Calculated properties

ωB97M-V//ωB97X-D3(BJ) predicts that the gas-phase dissociative electron attachment e⁻ + HfCp2(OH) → HfCp(OH) + Cp⁻ (remark: not checked against measurements; spin-contaminated) has a thermochemical threshold energy at 0 K of 2.54 eV. PBE0-D3(BJ)//ωB97X-D3(BJ) gives the gas-phase dissociative electron attachment e⁻ + WF2(NH2) → WF(NH2) + F⁻ (remark: not checked against measurements; a ground state's spin is unsure) a thermochemical threshold energy at 0 K of 2.54 eV. PBE0-D3(BJ)//ωB97X-D3(BJ) gives the gas-phase dissociative ionization e⁻ + SiMeBr2 → SiBr2 + CH3⁺ + 2 e⁻ (remark: not checked against measurements) a thermochemical threshold energy at 0 K of 12.17 eV. PBE0-D3(BJ)//ωB97X-D3(BJ) gives the gas-phase ion-pair formation e⁻ + SnH3(NMe2) → SnH3⁻ + NMe2⁺ + e⁻ (remark: not checked against measurements; a ground state's spin is unsure; the ion is taken intact, though it has a lower isomer) a thermochemical threshold energy at 0 K of 9.25 eV. r2SCAN-D4//ωB97X-D3(BJ) predicts that dissociative electron ionisation of an isolated TaOI molecule giving neutral TaI, O⁺ and 2 outgoing electrons (remark: not checked against measurements; a ground state's spin is unsure) has a thermochemical threshold energy at 0 K of 22.11 eV. PBE0-D3(BJ)//ωB97X-D3(BJ) gives the OH⁻ + VO(OH) fragmentation channel in DEA to gaseous VO(OH)$_{2}$ (remark: not checked against measurements) a thermochemical threshold energy at 0 K of 3.02 eV. PBE0-D3(BJ)//ωB97X-D3(BJ) predicts that the gas-phase dissociative ionization e⁻ + AlCl2(OPh) → AlCl2 + OPh⁺ + 2 e⁻ (remark: not checked against measurements) has a thermochemical threshold energy at 0 K of 12.58 eV. PBE0-D3(BJ)//ωB97X-D3(BJ) predicts that the gas-phase reaction e + GeH$_{2}$(CO) → CO⁺ + GeH$_{2}$ + 2e (remark: not checked against measurements) has a thermochemical threshold energy at 0 K of 14.89 eV. ωB97M-V//ωB97X-D3(BJ) gives the gas-phase dissociative ionization e⁻ + NHMe → CH3 + NH⁺ + 2 e⁻ (parent molecule: methylaminyl radical) (remark: not checked against measurements; a ground state's spin is unsure) a thermochemical threshold energy at 0 K of 16.80 eV. ωB97M-V//ωB97X-D3(BJ) gives the gas-phase dissociative ionization e⁻ + AlH(OMe) → Al(OMe) + H⁺ + 2 e⁻ (remark: not checked against measurements) a thermochemical threshold energy at 0 K of 14.73 eV. PBE0-D3(BJ)//ωB97X-D3(BJ) gives the gas-phase dissociative ionization e⁻ + BuPO3H2 → CH3CH2CH2CH2P(O)OH + OH⁺ + 2 e⁻ (parent molecule: butylphosphonic acid) (remark: not checked against measurements) a thermochemical threshold energy at 0 K of 17.87 eV. PBE0-D3(BJ)//ωB97X-D3(BJ) gives the gas-phase dissociative ionization e⁻ + EtCp → C7H8⁺ (SMILES CCC1=CC=C[C]1) + H + 2 e⁻ (parent molecule: ethylcyclopentadienyl radical) (remark: not checked against measurements; a ground state's spin is unsure) a thermochemical threshold energy at 0 K of 12.70 eV. B2GP-PLYP-D3(BJ)//ωB97X-D3(BJ) predicts that the gas-phase dissociative electron attachment e⁻ + TaCl4(dmp) → TaCl4 + dmp⁻ (dmp: 3-dimethylaminopropyl) (remark: not checked against measurements) has a thermochemical threshold energy at 0 K of 3.51 eV. B2GP-PLYP-D3(BJ)//ωB97X-D3(BJ) predicts that the gas-phase electron–NbOBr$_{2}$ collision process yielding the NbBr$_{2}$⁺ fragment ion, a neutral O atom and 2 free electrons (remark: not checked against measurements) has a thermochemical threshold energy at 0 K of 15.37 eV. r2SCAN-D4//ωB97X-D3(BJ) gives dissociative electron ionisation of an isolated WS$_{2}$ molecule giving neutral WS, S⁺ and 2 outgoing electrons (remark: not checked against measurements; a ground state's spin is unsure) a thermochemical threshold energy at 0 K of 16.13 eV. r2SCAN-D4//ωB97X-D3(BJ) gives the gas-phase dissociative electron attachment e⁻ + WO2(NEtMe)2 → WO2(NEtMe) + NEtMe⁻ (remark: not checked against measurements) a thermochemical threshold energy at 0 K of 3.20 eV.